DFT results

surface reaction SiHOH_ads → OH_ads + SiH_ads over Ru(10-11) by rev-vdW-DF2 (remark: not checked against measurements) → reaction energy with each species adsorbed separately -0.12 eV
monoclinic IGZO (space group P2/m), (N_O–V_O) defect complex, ordered cations, at the O sites with nearest neighbours 2 Ga + 2 Zn (d_avg = 1.99 Å) and 2 Ga + 2 Zn (d_avg = 1.99 Å), spin moment 1 μB in the +2 charge state and 0 μB in the +1 charge state, with the +2 state in a metastable geometry by r2SCAN + one-dimensional multiphonon theory with HSE06 coupling (remark: the pair isn't bound at some charges; one charge would lose its carrier to a band; other routes probably dominate; depends on where the coupling is taken; such values missed their lab check badly, and real capture can be far faster) → electron capture cross section by direct multiphonon emission at 300 K for the defect in charge state +2 4.4e-22 cm²
a-SiO2 with a surface OH coverage of 4.1 per nm², reaction O-H* + Hf(OiPr)4 → O-Hf(OiPr)3* + iPrOH (Hf(OiPr)4 = tetraisopropoxohafnium) at a full inhibitor layer of bis(dimethylamino)dimethylsilane (bound by SiMe2(NMe2)2 + H* → SiC4H12N* + C2H7N; 2.1 per nm²), less one molecule per cell,, 1.45 nm² slab cell, gas phase at 10 Pa by transition-state theory on r2SCAN+rVV10 (remark: not checked against measurements; an unconfirmed saddle; crowded by its periodic images; one patch of a glass that a learned potential made; the reference layer relaxed to a lower form; the slab has a lower form; with estimated vibrations) → Arrhenius activation energy for reaction from the adsorbed state (250 °C) 0.07 eV, log10 of the pre-exponential factor for the reaction from the adsorbed state in s⁻¹ at 250 °C 11.5, base-10 logarithm of the unimolecular rate constant from the adsorbed state in s⁻¹ at 250 °C 10.8
gas-phase negative-ion formation process MoCl + e⁻ → Cl⁻ + Mo by PBE0-D3(BJ)//ωB97X-D3(BJ) (remark: not checked against measurements) → thermochemical reaction threshold ΔE(0 K) 0.23 eV
Si dangling bond (backed by three O) with P in place of the Si near the interface of SiO2 on Si(110), 4.3 Å from interface 2 on the amorphous SiO2 side by HISS (remark: one site in one model; not checked against measurements) → passivation reaction energy (negative if exothermic) exchanging atoms with black P and Si (Fermi level at mid-gap of Si) 1.04 eV
bond scission in adsorbed SiBr2Cl yielding SiBr2* + Cl* on the Si/Ti-terminated (131) plane of the C54 polymorph of TiSi2 (Miller indices for a < b < c) by rev-vdW-DF2 (remark: a reactant or product has no intact minimum; further bonds break past the saddle) → r(Cl···Si) of the scissile bond in the transition structure 3.52 Å, abs(ν_imag) at the TS, rigid slab 35 cm^-1, net charge on the adsorbate at the saddle point (Bader partitioning) -1.01 e, zero-point energy contribution to the forward activation barrier -0.01 eV
monoclinic ZrO2 of space group P21/c doped with La (6.25% of cation sites) and Y (6.25% of cation sites), compensated by vacancies on 3.12% of O sites, 0 GPa, Zr28La2Y2O62 quasirandom supercell, single configuration by LDA (remark: not checked against measurements) → shortest lattice parameter of the pseudocubic cell 5.133 Å, intermediate pseudocubic lattice parameter 5.206 Å, length of the longest pseudocubic cell edge 5.263 Å
Sb–Sb pair (neutral atoms, isolated), lowest-lying state found, central collision (b = 0), energy in the centre-of-mass frame by scalar-relativistic Hartree-Fock (remark: not checked against measurements) → apsis of the collision at 1 eV 2.213 Å, apsis of the collision at 3 eV 2.062 Å, apsis of the collision at 10 eV 1.828 Å, apsis of the collision at 30 eV 1.568 Å, apsis of the collision at 100 eV 1.263 Å, apsis of the collision at 300 eV 1.008 Å
silicon-I, Os_i, charge +1, spin 1/2, about D2d symmetry, nucleus: Si with 4 Si at 2.35 to 2.36 Å, 4.5 Å from the atom with the most spin, mean of 8 alike by HSE06 (remark: sensitive to the k-mesh) → N↑ − N↓ in the atom's Voronoi cell 0.003 electrons, p-orbital spin population in the atom's PAW sphere 0.001 electrons
ZrCl4 adsorbed on Ge(100)-(2×1) with one OH and one H per dimer, all OH on the same side of the row, 0.78 intact molecules per nm² by HSE06-D3//r2SCAN+rVV10 (remark: not checked against measurements; at best metastable, as a reacted form is lower in r2SCAN+rVV10) → E_ads (negative for stable adsorption) -1.75 eV
polar o-HfO2 co-doped on the cation sublattice with Y (6.25%) and Ta (6.25%), 0 GPa, Hf28Y2Ta2O64 quasirandom supercell, single configuration by r2SCAN+rVV10 (remark: not checked against measurements) → lattice constant a 5.239 Å, lattice parameter b 5.030 Å, lattice constant c 5.055 Å
gas-phase reaction CoCp(CO)(PH3) → CoCp(CO) + PH3 by ωB97M(2)//PBE0-D3(BJ) (remark: this method missed its lab check; far from the other functionals) → DH_298 (bond dissociation enthalpy) 256.2 kJ/mol